trigonal Hf2NbCN2 [P3m1, No. 156], lattice parameters set to Hf2ZrCN2 values by vdW-DF-cx -> density of states within about 0.2 eV of the Fermi level 0.301 states/eV per atom